Computed values

[r2SCAN] HoPdIn [P-62m]: formation energy = -0.91 eV/atom
[HSE06+D3] ThZnAsN [#186]: formation energy = -1.23 eV/atom
[r2SCAN] melilite-type Y2Be2SiO7: formation energy = -3.45 eV/atom
[r²SCAN+rVV10] cubic Na3SbSe4: formation energy = -0.88 eV/atom